Calculated properties

At the ωB97M-V//ωB97X-D3(BJ) level, the gas-phase dissociation SnCl3(OiPr)⁻ → SnCl3 + OiPr⁻ (remark: not checked against measurements) shows a ΔE_diss(0 K) of 3.64 eV.
According to GGA-PBEsol, Pca2₁ Hf₀.₅Zr₀.₅O₂ with 6.25% Y on cation sites, compensated by vacancies on 1.56% of O sites (uniform switching with polar-spacer interchange, (001) film, ε_biax = -2%, one quasirandom Hf₁₅Zr₁₅Y₂O₆₃ cell) (remark: the same calculation in r2SCAN+rVV10 missed its lab check; real films switch at far lower fields) has an intrinsic switching field from the maximum slope of the energy path, forward of 10.1 MV/cm and a backward intrinsic coercive field (maximum-slope estimate from the switching path) of 7.5 MV/cm.